Task: estimate the HSE06 on r²SCAN+rVV10 geometries result for 2H-MoS2 (P63/mmc) with P on 2.08% of the S sites (7.7×10²⁰ cm⁻³) (bulk layered crystal, periodic array of neutral dopants, at the undoped r2SCAN+rVV10 lattice, no spin-orbit coupling) (remark: not checked against measurements).
Answer: Fermi energy measured down from the top of the valence band in the dopant-free host with as many holes and a uniform neutralizing background 0.426 eV

Q: What does LAK on r²SCAN geometries give for Ge-site-doped SiGe (F-43m) with 3.7×10²⁰ Tl atoms per cm³ (1.56% of that sublattice) (periodically doped ordered alloy, neutral impurities, r2SCAN cell parameters from before doping, excluding SOC) (remark: not checked against measurements)?
A: The E_V − E_F is 0.174 eV and the distance of the Fermi level below the bottom of the conduction band is 1.162 eV.

Q: What does DFT (r2SCAN) give for Si-site-doped SiGe (F-43m) with 3.7×10²⁰ Ga atoms per cm³ (1.56% of that sublattice) (periodically doped ordered alloy, neutral impurities, r2SCAN cell parameters from before doping, excluding SOC) (remark: not checked against measurements)?
A: The Fermi energy measured down from the top of the valence band in the dopant-free host with as many holes and a uniform neutralizing background is 0.190 eV.

Task: estimate the LAK on r²SCAN geometries result for Si3Ge (P-4m2) with Ga on 3.12% of the Ge sites (3.8×10²⁰ cm⁻³) (ordered alloy, periodic array of neutral dopants, at the undoped r2SCAN lattice, no spin-orbit coupling) (remark: not checked against measurements).
Answer: E_V − E_F 0.178 eV and distance of the Fermi level below the bottom of the conduction band 1.065 eV

Q: What does LAK on r²SCAN+rVV10 geometries give for P-doped 2H-WSe2 (P63/mmc) with 1.56% of Se sites substituted (5.0×10²⁰ cm⁻³) (bulk layered structure, periodically repeated neutral impurities, r2SCAN+rVV10 lattice of the pure host, spin-orbit coupling not included) (remark: not checked against measurements; the sampled k-points may miss some valleys)?
A: The E_V − E_F is 0.241 eV and the distance of the Fermi level below the bottom of the conduction band is 1.379 eV.

Q: What does LAK on r²SCAN geometries give for 4H-SiC (P63mc) with Al on 2.78% of the Si sites (1.3×10²¹ cm⁻³) (periodic array of neutral dopants, site beside 4 C (hexagonal), at the undoped r2SCAN lattice, site symmetry 3m, no spin-orbit coupling) (remark: not checked against measurements; another form is close in energy, and other methods may prefer it)?
A: The valence band maximum minus Fermi energy for the pristine crystal with an equal number of holes in the rigid-band picture is 0.200 eV and the g(E_F) of the undoped host in the rigid-band model at equal hole concentration is 1e+22 per eV per cm³.

Task: estimate the DFT (r2SCAN) result for 3.0×10²¹ cm⁻³ Al-doped SiC (polytype 4H, P63mc, Si-site dopant fraction 6.25%) (dopants: neutral and periodic, site: hexagonal, neighbors: 4 C, lattice: undoped r2SCAN, site symmetry: 3m, SOC: off) (remark: not checked against measurements; another form is close in energy, and other methods may prefer it).
Answer: Fermi energy measured down from the top of the valence band in the dopant-free host with as many holes and a uniform neutralizing background 0.331 eV

Task: estimate the DFT (r2SCAN) result for SiGe (F-43m) with Ga on 3.7% of the Si sites (8.7×10²⁰ cm⁻³) (ordered alloy, periodic array of neutral dopants, at the undoped r2SCAN lattice, no spin-orbit coupling) (remark: not checked against measurements).
Answer: Fermi energy measured down from the top of the valence band in the dopant-free host with as many holes and a uniform neutralizing background 0.328 eV

Task: estimate the LAK on r²SCAN+rVV10 geometries result for P-doped 2H-MoS2 (P63/mmc) with 1% of S sites substituted (3.7×10²⁰ cm⁻³) (bulk layered structure, periodically repeated neutral impurities, r2SCAN+rVV10 lattice of the pure host, spin-orbit coupling not included) (remark: not checked against measurements).
Answer: Fermi energy measured down from the top of the valence band in the dopant-free host with as many holes and a uniform neutralizing background 0.243 eV

Task: estimate the LAK on r²SCAN geometries result for Si-site-doped SiGe (F-43m) with 7.3×10²⁰ B atoms per cm³ (3.12% of that sublattice) (periodically doped ordered alloy, neutral impurities, r2SCAN cell parameters from before doping, excluding SOC) (remark: not checked against measurements).
Answer: Fermi energy measured down from the top of the valence band in the dopant-free host with as many holes and a uniform neutralizing background 0.289 eV

Task: estimate the HSE06 on r²SCAN geometries result for crystalline germanium (Fd-3m) doped to 1.4×10²¹ cm⁻³ with substitutional gallium (3.12 atomic percent) (periodic neutral impurities, r2SCAN lattice of the undoped host, spin-orbit coupling neglected, conduction band minimum taken at the L point) (remark: not checked against measurements).
Answer: valence band maximum minus Fermi energy for the pristine crystal with an equal number of holes in the rigid-band picture 0.489 eV and g(E_F) of the undoped host in the rigid-band model at equal hole concentration 4.7e+21 per eV per cm³

Q: What does DFT (r2SCAN) give for InAs (F-43m) with Ge on 1.56% of the As sites (2.8×10²⁰ cm⁻³) (periodic array of neutral dopants, at the undoped r2SCAN+rVV10 lattice, no spin-orbit coupling) (remark: not checked against measurements)?
A: The E_V − E_F is 0.110 eV and the distance of the Fermi level below the bottom of the conduction band is 0.209 eV.